compound; space group; case; method; surface energy per unit area [J/m2]
ZrTa2Si2; P4/mbm; (100) surface, 10.3 Å film; DFT (PBEsol); 2.77